[r2SCAN+rVV10] film of Im-3m Li (110) on I4/mcm CuAl2 (211), lattice match 4: work of separation per unit area = 1.83 J/m^2, shortest nearest-neighbor distance across the interface = 2.44 Å, interfacial contact potential = -0.866 eV
[r2SCAN+rVV10] Pb (111)/VC (001) stack: interface separation energy = 0.980 J/m^2, work of adhesion (limited to the metal's work of cohesion) = 0.931 J/m^2, wetting angle = 0 degrees, interface distance d_int = 2.65 Å
[r2SCAN+rVV10] Sn (100)/YVO4 (100) stack (remark: this method failed a lab check: a work of adhesion's change between two substrates): interface separation energy = 0.480 J/m^2, work of adhesion (limited to the metal's work of cohesion) = 0.478 J/m^2, wetting angle = 101 degrees
[r2SCAN+rVV10] film of Fd-3m Ge (111) on R3m InSe (0001): work of separation per unit area = 0.565 J/m^2, shortest nearest-neighbor distance across the interface = 3.40 Å, interface dipole barrier = 0.0241 eV
[r2SCAN+rVV10] film of Im-3m Li (100) on P63/mmc Tl (10-11), lattice match 4: work of separation per unit area = 1.18 J/m^2, shortest nearest-neighbor distance across the interface = 2.70 Å, interfacial contact potential = -0.567 eV
[r2SCAN+rVV10] film of P63/mmc Sr (0001) on Cm AlGa3N4 (010) [wurtzite (11-20)] (remark: this method failed a lab check: work of separation): work of separation per unit area = 1.75 J/m^2
[r2SCAN+rVV10] P21 HfZrO4(001) [ferroelectric hafnia (100)] on P42/mnm MnF2(100): work of separation per unit area = 0.773 J/m^2, shortest nearest-neighbor distance across the interface = 2.09 Å, interface dipole barrier = -0.289 eV
[r2SCAN+rVV10] film of Fm-3m Cu (100) on Imm2 SrSi6N8 (010) (remark: this method failed a lab check: work of separation): work of separation per unit area = 2.03 J/m^2
[r2SCAN+rVV10] film of Cmc21 Rb2Se3 (010) on Fm-3m LaN (100): work of separation per unit area = 0.703 J/m^2, shortest nearest-neighbor distance across the interface = 1.92 Å, interface dipole barrier = -0.00967 eV
[r2SCAN+rVV10] film of Fm-3m Pt (111) on Cmcm SrSn (010): work of separation per unit area = 2.47 J/m^2, shortest nearest-neighbor distance across the interface = 2.69 Å, interfacial contact potential = 3.65 eV
[r2SCAN+rVV10] film of Fd-3m LaRh2 (100) on Fm-3m HoTe (100): work of separation per unit area = 2.20 J/m^2, shortest nearest-neighbor distance across the interface = 2.51 Å, interfacial contact potential = 0.617 eV
[r2SCAN+rVV10] I41/amd Mg2NF(001) on Pm-3m BaSnO3(100): work of separation per unit area = 3.17 J/m^2, shortest nearest-neighbor distance across the interface = 2.01 Å, interface dipole barrier = -1.02 eV
[r2SCAN+rVV10] film of Pm-3m RuAl (100) on P41212 TeO2 (101) (remark: this method failed a lab check: work of separation): work of separation per unit area = 2.30 J/m^2
[r2SCAN+rVV10] AgMg (110)/Sc2O3 (110) stack (remark: this method failed a lab check: a work of adhesion's change between two substrates): interface separation energy = 0.980 J/m^2, work of adhesion (limited to the metal's work of cohesion) = 0.983 J/m^2, wetting angle = 95.6 degrees
[r2SCAN+rVV10] film of Fm-3m Ag (111) on R-3m RbDyO2 (10-14) (remark: this method failed a lab check: work of separation): work of separation per unit area = 0.658 J/m^2
[r2SCAN+rVV10] film of P63/mmc NbSe2 (0001) on Fmmm Cs2P3 (001) (remark: this method failed a lab check: work of separation): work of separation per unit area = 0.535 J/m^2
[r2SCAN+rVV10] Fm-3m Xe(111) on Pmn21 Cu3PSe4(010): work of separation per unit area = 0.179 J/m^2, shortest nearest-neighbor distance across the interface = 3.91 Å, interface dipole barrier = -0.159 eV
[r2SCAN+rVV10] film of Pnma Pd3B (010) on P63/mmc MoSe2 (0001) (remark: this method failed a lab check: work of separation): work of separation per unit area = 1.21 J/m^2
[r2SCAN+rVV10] film of P63/mmc TaS2 (0001) on C2/m Zn2V2O7 (110) (remark: this method failed a lab check: work of separation): work of separation per unit area = 0.305 J/m^2
[r2SCAN+rVV10] film of R-3m B6O (01-12) on P21/m HfS3 (001): work of separation per unit area = 1.41 J/m^2, shortest nearest-neighbor distance across the interface = 1.94 Å, interface dipole barrier = -0.178 eV
[r2SCAN+rVV10] P6/mmm LaCu2(10-11) on P63/mmc WB2(0001): work of separation per unit area = 3.40 J/m^2, shortest nearest-neighbor distance across the interface = 2.46 Å, interfacial contact potential = -2.02 eV
[r2SCAN+rVV10] film of Immm Li2PdO2 (001) on C2/m Ga2O3 (100): work of separation per unit area = 1.17 J/m^2, shortest nearest-neighbor distance across the interface = 1.86 Å, interface dipole barrier = -1.11 eV
[r2SCAN+rVV10] Cmcm ZrGe2(010) on I41/a SrWO4(001) (remark: this method failed a lab check: work of separation): work of separation per unit area = 1.60 J/m^2
[r2SCAN+rVV10] film of Pbcn Mo2C (010) on Pmc21 AlGaN2 (010) [wurtzite (10-10)] (remark: this method failed a lab check: work of separation): work of separation per unit area = 3.20 J/m^2